{"compound": "Cu₂CdSiSeS₃", "space_group": "Cm", "system": "Cu vacancy, in the growth that favours it most", "method": "r2SCAN with HSE06 band edges", "formation energy with Fermi level at valence band top (charge 0) [eV]": 1.19, "formation energy with Fermi level at valence band top (charge -1) [eV]": 1.31}
{"compound": "BaAgScSe₃", "space_group": "P2₁/m", "system": "Ba-on-Sc antisite defect, in the growth that favours it most", "method": "r2SCAN+rVV10 with HSE06 band edges", "formation energy with Fermi level at valence band top (charge 0) [eV]": 1.96, "formation energy with Fermi level at valence band top (charge -1) [eV]": 1.99}
{"compound": "ordered SrSe₀.₂₅S₀.₇₅", "space_group": "C2/m", "system": "Li incorporated on the Sr sublattice, site 4i at 0.37 0 0.13, in the growth that favours it most", "method": "r2SCAN+rVV10 with HSE06 band edges", "remark": "further charges may be stable", "formation energy with Fermi level at valence band top (charge +2) [eV]": 1.69, "formation energy with Fermi level at valence band top (charge +1) [eV]": 1.89, "formation energy with Fermi level at valence band top (charge 0) [eV]": 1.54, "formation energy with Fermi level at valence band top (charge -1) [eV]": 2.15}
{"compound": "RbBSe3", "space_group": "P21/c", "system": "Cl on Se's site, site 4e at 0.04 0.69 0.86, in the growth that favours it most", "method": "r2SCAN+rVV10 with HSE06 band edges", "formation energy with Fermi level at valence band top (charge +1) [eV]": 0.58, "formation energy with Fermi level at valence band top (charge 0) [eV]": 1.40, "formation energy with Fermi level at valence band top (charge -1) [eV]": 2.74}
{"compound": "RbZnBe3F9", "space_group": "P-6c2", "system": "Tb on Zn's site, in the growth that favours it most", "method": "r2SCAN with HSE06 band edges", "formation energy with Fermi level at valence band top (charge +1) [eV]": -4.14, "formation energy with Fermi level at valence band top (charge 0) [eV]": 2.44, "formation energy with Fermi level at valence band top (charge -1) [eV]": 10.96}
{"compound": "La₃ZnAlS₇", "space_group": "P6₃", "system": "Al vacancy, in the growth that favours it most", "method": "r2SCAN with HSE06 band edges", "remark": "further charges may be stable", "formation energy with Fermi level at valence band top (charge +3) [eV]": -0.35, "formation energy with Fermi level at valence band top (charge +2) [eV]": 0.61, "formation energy with Fermi level at valence band top (charge +1) [eV]": 1.57, "formation energy with Fermi level at valence band top (charge 0) [eV]": 3.28, "formation energy with Fermi level at valence band top (charge -1) [eV]": 4.19, "formation energy with Fermi level at valence band top (charge -2) [eV]": 6.13}
{"compound": "MgZnSeS", "space_group": "R3m", "system": "Cr incorporated on the Mg sublattice, in the growth that favours it most", "method": "r2SCAN with HSE06 band edges", "formation energy with Fermi level at valence band top (charge +2) [eV]": -0.03, "formation energy with Fermi level at valence band top (charge +1) [eV]": -0.11, "formation energy with Fermi level at valence band top (charge 0) [eV]": 0.80, "formation energy with Fermi level at valence band top (charge -1) [eV]": 3.13}
{"compound": "SrGaAlS₄", "space_group": "P4/nbm", "system": "Ga vacancy, in the growth that favours it most", "method": "r2SCAN with HSE06 band edges", "remark": "further charges may be stable", "formation energy with Fermi level at valence band top (charge +3) [eV]": 0.03, "formation energy with Fermi level at valence band top (charge +2) [eV]": 0.61, "formation energy with Fermi level at valence band top (charge +1) [eV]": 1.01, "formation energy with Fermi level at valence band top (charge 0) [eV]": 3.05, "formation energy with Fermi level at valence band top (charge -1) [eV]": 4.54, "formation energy with Fermi level at valence band top (charge -2) [eV]": 6.52}
{"compound": "Mg3BiN", "space_group": "Pm-3m", "system": "interstitial N, in the growth that favours it most", "method": "r2SCAN with HSE06 band edges", "formation energy with Fermi level at valence band top (charge +1) [eV]": 2.95, "formation energy with Fermi level at valence band top (charge 0) [eV]": 2.73, "formation energy with Fermi level at valence band top (charge -1) [eV]": 3.20, "formation energy with Fermi level at valence band top (charge -2) [eV]": 5.12}
{"compound": "HfS₂", "space_group": "Fd3̄m", "system": "S vacancy, in the growth that favours it most", "method": "r2SCAN with HSE06 band edges", "remark": "further charges may be stable", "formation energy with Fermi level at valence band top (charge +2) [eV]": -1.57, "formation energy with Fermi level at valence band top (charge +1) [eV]": -0.16, "formation energy with Fermi level at valence band top (charge 0) [eV]": 1.27}
{"compound": "BaGa₂Si₂O₈", "space_group": "C2/c", "system": "P incorporated on the Si sublattice, site 8f at 0.08 0.36 0.52, in the growth that favours it most", "method": "r2SCAN with HSE06 band edges", "formation energy with Fermi level at valence band top (charge +1) [eV]": -3.57, "formation energy with Fermi level at valence band top (charge -1) [eV]": 6.66}
{"compound": "Na₂Ca₃Si₆O₁₆", "space_group": "P1̄", "system": "Ca vacancy, site 2i at 0.47 0.62 0.62, in the growth that favours it most", "method": "r2SCAN with HSE06 band edges", "formation energy with Fermi level at valence band top (charge +2) [eV]": 3.21, "formation energy with Fermi level at valence band top (charge +1) [eV]": 3.82, "formation energy with Fermi level at valence band top (charge 0) [eV]": 4.49, "formation energy with Fermi level at valence band top (charge -1) [eV]": 5.22, "formation energy with Fermi level at valence band top (charge -2) [eV]": 7.76}
{"compound": "Pr5Si2O8(SeO3)3F", "space_group": "P-1", "system": "P on Si's site, site 2i at 0.12 0.72 0.38, in the growth that favours it most", "method": "r2SCAN with HSE06 band edges", "formation energy with Fermi level at valence band top (charge +1) [eV]": -2.59, "formation energy with Fermi level at valence band top (charge 0) [eV]": 1.14, "formation energy with Fermi level at valence band top (charge -1) [eV]": 5.03}
{"compound": "Aurivillius-phase CaBi₂Ta₂O₉", "space_group": "Cmc2₁", "system": "F incorporated on the O sublattice, site 4a at 0 0.33 0.43, in the growth that favours it most", "method": "r2SCAN with HSE06 band edges", "remark": "further charges may be stable", "formation energy with Fermi level at valence band top (charge +1) [eV]": -2.34}
{"compound": "high-temperature clinoenstatite (MgSiO3)", "space_group": "C2/c", "system": "Li on Mg's site, site 4e at 0 0.74 0.25, in the growth that favours it most", "method": "r2SCAN with HSE06 band edges", "remark": "further charges may be stable", "formation energy with Fermi level at valence band top (charge 0) [eV]": 1.20, "formation energy with Fermi level at valence band top (charge -1) [eV]": 3.18}
{"compound": "CuHg2InS4", "space_group": "Pmn21", "system": "interstitial H, in the growth that favours it most", "method": "r2SCAN with HSE06 band edges", "formation energy with Fermi level at valence band top (charge +1) [eV]": 0.48, "formation energy with Fermi level at valence band top (charge 0) [eV]": 1.19}
{"compound": "Ba₂MgBiSb", "space_group": "Cmc2₁", "system": "C incorporated on the Bi sublattice, in the growth that favours it most", "method": "r2SCAN+rVV10 with HSE06 band edges", "formation energy with Fermi level at valence band top (charge +1) [eV]": 2.86, "formation energy with Fermi level at valence band top (charge 0) [eV]": 2.83, "formation energy with Fermi level at valence band top (charge -1) [eV]": 3.47}
{"compound": "ordered Mg₀.₅Cd₀.₅Te", "space_group": "R3m", "system": "Mg-on-Cd antisite defect, in the growth that favours it most", "method": "r2SCAN+rVV10 with HSE06 band edges", "formation energy with Fermi level at valence band top (charge 0) [eV]": 0.01}
{"compound": "ordered MgTe₀.₅Se₀.₅", "space_group": "Cm", "system": "Te-on-Se antisite defect, site 2a at 0.93 0 0.29, in the growth that favours it most", "method": "r2SCAN+rVV10 with HSE06 band edges", "formation energy with Fermi level at valence band top (charge +1) [eV]": -0.10, "formation energy with Fermi level at valence band top (charge 0) [eV]": -0.09, "formation energy with Fermi level at valence band top (charge -1) [eV]": 3.44, "formation energy with Fermi level at valence band top (charge -2) [eV]": 6.86}
{"compound": "Zn₂Si₂SbAs₃", "space_group": "C2", "system": "O incorporated on the As sublattice, site 4c at 0.25 0.27 0.74, in the growth that favours it most", "method": "r2SCAN with HSE06 band edges", "formation energy with Fermi level at valence band top (charge +1) [eV]": 1.71, "formation energy with Fermi level at valence band top (charge 0) [eV]": 2.79, "formation energy with Fermi level at valence band top (charge -1) [eV]": 3.33}
{"compound": "Sr2GaTaO6", "space_group": "I4/m", "system": "Mg on Ga's site, in the growth that favours it most", "method": "r2SCAN with HSE06 band edges", "formation energy with Fermi level at valence band top (charge +1) [eV]": 1.32, "formation energy with Fermi level at valence band top (charge 0) [eV]": 1.41, "formation energy with Fermi level at valence band top (charge -1) [eV]": 1.97}
{"compound": "orthorhombic MgSiN2", "space_group": "Pna21", "system": "Si vacancy, in the growth that favours it most", "method": "r2SCAN with HSE06 band edges", "formation energy with Fermi level at valence band top (charge +2) [eV]": 4.96, "formation energy with Fermi level at valence band top (charge +1) [eV]": 6.44, "formation energy with Fermi level at valence band top (charge -3) [eV]": 16.74, "formation energy with Fermi level at valence band top (charge -4) [eV]": 21.30}
{"compound": "K₂Ca₆Si₄O₁₅", "space_group": "P2/c", "system": "Si interstitial, in the growth that favours it most", "method": "r2SCAN with HSE06 band edges", "formation energy with Fermi level at valence band top (charge +4) [eV]": -7.72, "formation energy with Fermi level at valence band top (charge +3) [eV]": -5.29, "formation energy with Fermi level at valence band top (charge +2) [eV]": -3.13, "formation energy with Fermi level at valence band top (charge +1) [eV]": 1.89, "formation energy with Fermi level at valence band top (charge 0) [eV]": 5.58, "formation energy with Fermi level at valence band top (charge -1) [eV]": 10.44}
{"compound": "Ba₂AgSb", "space_group": "Fm3̄m", "system": "Se incorporated on the Sb sublattice, in the growth that favours it most", "method": "r2SCAN+rVV10 with HSE06 band edges", "formation energy with Fermi level at valence band top (charge +1) [eV]": 0.64, "formation energy with Fermi level at valence band top (charge 0) [eV]": 1.11}